Calculated properties

Formula & Theory & Result & expt. \\
\hline
FeB-type LaSi & r2SCAN meta-GGA & calculated band gap 0.00 eV & band gap = 0 eV (metallic, no gap) \\
Si: silicon with 2 Al and 1 P added, and 4 Si removed, in charge state −2, structure 8aa329 & PBEsol & energy relative to the initial configuration 0.16 eV & - \\